Calculated properties

Crystal  Space group  Theory  Calculated band gap with spin-orbit coupling [eV]
Y12Si24N43  Cmm2  HSE06  1.40